[r2SCAN+rVV10] WTiS2Te2 in P-6m2, no. 187, under uniaxial strain of +2% in the [11-20] direction: mean lateral strain ε_lat = -0.427 %
[r2SCAN] Ba2RhPd intermetallic in R3m, no. 160, under uniaxial strain of +0.75% in the [1-100] direction: mean lateral strain ε_lat = -0.243 %
[r2SCAN] GaBP2 in P3m1, +2% uniaxial strain along [1-100]: mean lateral strain ε_lat = -0.292 %
[r2SCAN] wurtzite MgTe in P6_3mc, no. 186, under uniaxial strain of -3% in the [11-20] direction: mean lateral strain ε_lat = 0.958 %
[r2SCAN+D3(BJ)] titanium molybdenum sulfide TiMoS4 in R3m, no. 160, under uniaxial strain of -2.4% in the [1-100] direction: mean lateral strain ε_lat = 0.575 %
[r2SCAN+D3(BJ)] CdI2-type SiS2 in P-3m1, +0.75% uniaxial strain along [11-20]: mean lateral strain ε_lat = -0.114 %
[r2SCAN+D3(BJ)] PtSn3S6Se2 in P3m1, no. 156, under uniaxial strain of -2.4% in the [11-20] direction: mean lateral strain ε_lat = 0.694 %
[r2SCAN+D3(BJ)] ZrTi2Se6 in P-3m1, -1.2% uniaxial strain along [1-100]: mean lateral strain ε_lat = 0.272 %
[r2SCAN] YTlSSe in P-6m2, -3.6% uniaxial strain along [0001]: mean lateral strain ε_lat = 1.024 %
[r2SCAN] quartz (SiO2) in P3_221, no. 154, under uniaxial strain of +0.5% in the [0001] direction: mean lateral strain ε_lat = -0.059 %
[r2SCAN] CsCo2P2 in I4/mmm, -1.6% uniaxial strain along [001]: mean lateral strain ε_lat = 0.271 %
[r2SCAN+D3(BJ)] 2H-SnS2 in P-3m1, no. 164, under uniaxial strain of -2% in the [1-100] direction: mean lateral strain ε_lat = 0.543 %
[rVV10] Sn3TiS3Se5 in P3m1, no. 156, under uniaxial strain of -0.8% in the [1-100] direction: mean lateral strain ε_lat = 0.240 %
[r2SCAN] B3N2As in I-4m2, no. 119, under uniaxial strain of -3.6% in the [001] direction: mean lateral strain ε_lat = 0.820 %
[r2SCAN] indium gallium telluride InGaTe in P3m1, no. 156, under uniaxial strain of -2% in the [0001] direction: mean lateral strain ε_lat = 1.081 %
[r2SCAN] MgSnP2 in I-42d, +1.2% uniaxial strain along [110]: mean lateral strain ε_lat = -0.364 %